Simulation summary

insertion reaction SiBr4 + SiF2 → SiBr3SiBrF2 in the gas phase / PBE0-D3(BJ)//ωB97X-D3(BJ) (remark: the same calculation in ωB97M-V missed its lab check on activation energies) / enthalpy barrier at 298 K with respect to the free reactants on the singlet potential energy surface 38.4 kJ/mol
dissociation of adsorbed Mo(CO)2 into adsorbed Mo(CO) and CO on the (110) surface of tetragonal MoSi2, Mo/Si-terminated / rev-vdW-DF2 / Mo–O distance in the transition state, breaking bond 2.85 angstrom / imaginary frequency of the transition state (magnitude, rigid slab) 43 cm^-1 / net QTAIM charge on the adsorbate in the transition state -0.56 e / zero-point energy correction to the forward activation energy -0.01 eV
a Si dangling bond (backed by two N and one O) with Al in place of the Si near the interface of SiO2 on Si3N4, 0.7 Å into the amorphous Si3N4 from interface 2 / HISS (remark: one site in one model; includes a wider rearrangement of the stack; a hybrid's energy for a metal is a doubtful reference; not checked against measurements) / passivation reaction energy (negative if exothermic) exchanging atoms with fcc Al and Si (Fermi level at mid-gap of amorphous Si3N4) -1.93 eV
Al_Mg-doped MgZnO2 (Pmc21) at 12.5% site fraction, 2.6×10²¹ Al/cm³, ordered alloy, neutral dopants in a periodic supercell, undoped r2SCAN lattice parameters, without SOC / TASK on r2SCAN geometries (remark: not checked against measurements) / impurity potential seen by electrons 1.88 eV from EC at a crystal momentum transfer of 0.96 Å⁻¹ (rms matrix element × V_cell) 20 eV Å³
a-InGaZnO4 model prepared by cooling at 3 K/ps, 12 O atoms (those within 4 Å of the defect) at an O vacancy (charge +2; the missing O was bonded to 2 Ga and 2 Zn; nearest metals Ga at 2.1 Å, Zn at 2.2 Å, Zn at 2.3 Å, Ga at 2.4 Å and In at 3.4 Å) / r²SCAN (remark: not checked against measurements; a learned potential made the glass; without the cell's charged background, about 0.2 eV higher per unit of positive charge) / average initial-state O 1s BE shift vs. the same atoms in the defect-free cell 0.34 eV
arsenic vacancy near the interface of (110)-oriented GaAs with HfO2, 5.0 Å from interface 1 toward the GaAs bulk, top (110) GaAs/HfO2 boundary, bonds to 4 Ga / HSE (remark: one site in one model; this method missed its lab check) / +1/-1 trap level above the GaAs valence band edge 0.75 eV / trap level (+1/-1) below EC of GaAs 0.50 eV / (+1/-1) charge transition level above the VBM of amorphous HfO2 4.18 eV / CTL (+1/-1) depth below the a-HfO2 CBM 1.38 eV
ZrSi2 (zirconium silicide) (space group Cmcm, no. 63), germanium diffusion by exchange with a vacancy, substitutional on the Si site, bound to V_Si, lattice parameters c < a < b, chemical-potential bounds set by elemental phases or spontaneous vacancies, no competing compounds / r²SCAN (remark: this method missed its lab check; diffusion in real samples may be far faster) / activation energy of diffusion with equilibrium vacancies, Zr-rich 1.25 eV / activation energy of diffusion with equilibrium vacancies, Si-rich 2.04 eV
gaseous Ga(allyl), name: (allyl)gallium / binary-encounter-Bethe (BEB) theory on G0W0 levels//ωB97X-D3(BJ) (remark: not checked against measurements) / electron-impact ionisation rate coefficient for Maxwellian electrons at kT = 2 eV 8e-16 m³/s / electron-impact ionisation rate coefficient for Maxwellian electrons at kT = 3 eV 4.6e-15 m³/s / electron-impact ionisation rate coefficient for Maxwellian electrons at kT = 5 eV 2.3e-14 m³/s / electron-impact ionisation rate coefficient for Maxwellian electrons at kT = 10 eV 9.8e-14 m³/s
3C-SiC (space group F-43m), Al on Si's site next to a vacancy of C, 3C polytype, charge 0, spin 1/2, about Cs symmetry, nucleus: Si with 4 C at 1.88 to 1.90 Å, 3.04 Å from the atom with the most spin / DD-PBE0 on HSE06 geometries / N↑ − N↓ in the atom's Voronoi cell 0.014 electrons
Ca-doped wurtzite ZnO with Ca on 8.33% of cation sites, (0001) thin film, in-plane biaxial strain -2%, one Zn44Ca4O48 quasirandom supercell, homogeneous ferroelectric switching along the path through the planar h-BN-like configuration / r²SCAN (remark: the same calculation in r2SCAN+rVV10 missed its lab check; real films switch at far lower fields) / homogeneous-switching coercive field from the path's steepest slope, forward 37.8 MV/cm / intrinsic coercive field from the maximum slope of the switching path, backward 37.7 MV/cm
α-cristobalite SiO2(101) with 4.9 single silanols per nm², etch step (*O)3Si(OH) + HF(g) + NH3(g) → (*O)2SiF(OH) + *OH + NH3(g) (HF breaking the Si-O back bond, with NH3 as the proton's relay), 1.63 nm² cell / ωB97M-V//r2SCAN+rVV10 (remark: r2SCAN+rVV10 missed its lab check on barriers; a barrierless path may exist; a better way to the gas may need less; a higher saddle may lie on the way; other bonds change too; the saddle covers only a later part of the step) / overall barrier including desorption (largest rise from any state to a later one) 1.60 eV
OH/H-terminated Si(100)-(2×1) (one of each per dimer, all OH on the same side of the dimer row), N atom (in a molecule with no bond to the surface; bonded to 3 C; one of 2 alike) of intact adsorbed 1,3-dimethylimidazol-2-ylidene, adsorption density 0.85 nm⁻² / r2SCAN ΔSCF on r2SCAN+rVV10 geometries (remark: the surface is metastable, as it has a lower form; at best metastable, as a reacted form is lower; less sure, as electrons probably drifted into a level that the hole pulls down) / N 1s binding energy (referenced to the vacuum level of the adsorbate-free surface, calibrated to one measured line) 406.03 eV
C adsorbed on Al-terminated Al3Ti(110), 1.4 × 10¹⁴ C atoms/cm², lowest-energy position / rev-vdW-DF2 / Δz of C from the topmost clean-surface atoms (positive outward) 0.13 angstrom / nearest C–Ti separation 1.96 angstrom / nearest C–Al separation 2.01 angstrom / partial charge on C from Bader analysis -2.34 e
the gas-phase dissociative ionization e⁻ + MgCp(tBu) → MgCp⁺ + tBu + 2 e⁻ / PBE0-D3(BJ)//ωB97X-D3(BJ) (remark: not checked against measurements) / 0 K thermochemical limit for the reaction 8.51 eV
indium zinc oxide (amorphous, 2 In per 1 Zn), O atom (bonded to 2 In and 2 Zn; 3.02 Å from the defect) at interstitial H (charge +1; as a hydroxyl; nearest metals Zn at 2.4 Å, Zn at 2.5 Å, In at 2.6 Å, Zn at 2.6 Å and Zn at 3.0 Å) / r²SCAN (remark: such values missed their lab check; a learned potential made the glass) / oxygen-17 quadrupolar coupling C_Q -2.02 MHz / quadrupolar asymmetry 0.49
TiC (titanium carbide) (space group Fm-3m, no. 225), nitrogen diffusing interstitially, equilibrium configuration N replacing C (host C ejected), highest transition state for diffusion in 3D, 1-fold C coordination / r²SCAN (remark: rough, from a coarse k-mesh) / V_rel 7.8 Å^3
reaction SiH3N(CH3)2* → SiH2N(CH3)2* + H* on Si-terminated PtSi(011) (axes b < a < c) precovered with 3.8 N(CH3)2 per nm², slab area 1.58 × 10⁻¹⁴ cm² per cell / harmonic transition-state theory on RPBE//rev-vdW-DF2 (remark: any barrier to entering the layer is left out; may be too fast, as any rise to the separated fragments isn't counted) / base-10 logarithm of the reaction probability per incident gas molecule at 300 °C, if not blocked by the layer -24.8
Si2H6 adsorbed on bare rutile TiO2(110), coverage 0.87 per nm², reacted: split into 2 × SiH3 (on O), 1 Si-Si bond opened / HSE06-D3//r2SCAN+rVV10 (remark: not checked against measurements; electrons probably enter the slab's conduction band, so it's sensitive to the cell and method; depends on the slab's thickness; other products may be lower) / energy of reactive adsorption from the gas phase, negative for exothermic adsorption -2.20 eV
α-As2Te3 (space group C2/m, no. 12), substitutional cadmium on the arsenic site, 4i lattice site bonded to 6 Te, mean bond length 2.87 Å, best-case growth environment, elemental-referenced chemical potentials of -1.03 eV (Cd) and -0.02 eV (As) / r2SCAN+rVV10 with HSE06 band edges (remark: not checked against measurements) / formation energy at the VBM for charge state +1 0.95 eV / formation energy at the VBM for charge state -1 0.89 eV / defect formation energy with EF halfway between the VBM and CBM 0.51 eV
wurtzite GaN co-doped with Mg (8.33% of cation sites) and Si (8.33% of cation sites), (0001) film, εxx = εyy = +2%, single SQS cell (Ga40Mg4Si4N48) / r²SCAN (remark: not checked against measurements) / static relative permittivity εr normal to c at constant strain 10.41 / clamped static relative permittivity along the c axis 10.92
bare β-Si3N4(0001), etch step PF3(g) → F (on 1 Si) + PF2 (on 1 N and 1 Si) (PF3 breaking its P-F bond), 1.50 nm² cell / r2SCAN+rVV10 (remark: the saddle covers only a later part of the step; the surface is metastable, as it has a lower form) / change in surface-normal dipole per cell at the TS vs. the pre-reaction surface (outward positive) -0.15 e Å
C on Si's site with added F near the interface of nitrided SiO2 on the polar faces of 4H-SiC, 0.7 Å into 4H-SiC from interface 1, Si face (0001) of 4H-SiC against nitrided SiO2 / HSE (remark: one site in one model) / integrated spin density in charge state +2 1 Bohr magnetons / largest local magnetic moment by Hirshfeld analysis, on Si, charge state +2 0.41 Bohr magnetons
wurtzite ZnO with Na on 25% of the cation sites and In on 25% of the cation sites, stress-free, one quasi-random Zn24Na12In12O48 cell / r²SCAN (remark: not checked against measurements) / c-axis longitudinal acoustic velocity with piezoelectric stiffening 4.72 km/s
alpha-Al2O3 (space group R-3c, no. 167), copper at an interstitial site, M_tot = 1 μ_B at q = 0, M_tot = 0 μ_B at q = -1, metastable state at q = 0 / DD-r2SCAN (remark: one charge is never the lowest (negative U)) / mass-weighted lattice relaxation ΔQ between the 0 and -1 charge states 4.28 amu^½ Å / max. atomic displacement, 0/-1 0.63 angstrom